clean (111) face of CoSi2 exposing a Si-Co-Si triple layer, reaction [C6H6N]* + Ru(tmm)(CO)3 → [C6H6N]Ru(tmm)(CO)2* + CO (Ru(tmm)(CO)3 = tricarbonyl(trimethylenemethane)ruthenium) at a full inhibitor layer of aniline (bound by aniline → C6H6N* + H*; 3.6 per nm²), less one molecule per cell,, in-plane cell area 1.10 nm² | optB88-vdW//r²SCAN+rVV10 (remark: not checked against measurements; a lower path may exist; from a constrained structure, not a true saddle) | apparent activation energy relative to the separated reactants: 1.37 eV